First-principles data

orthorhombic yttrium tungsten boride Y3WB7 (#63) by DFT (r2SCAN) → bulk resistivity times mean free path along the axis where the product is largest 87.7 ×10⁻¹⁶ Ω m²